r²SCAN run on Au3IrOF4 in P1 finished: E_form = -0.95 eV/atom
r²SCAN+rVV10 run on Ta3SiBi2 in C2/m finished: E_form = -0.21 eV/atom